Computed values

Crystal	Space group	System	Method	Electron effective mass [m_e]
Cs2PtC2	No. 164	-2.25% biaxial strain in the (10-10) plane	GLLB-SC	0.35
AlB3N4	No. 44	-	PBE+D4	0.65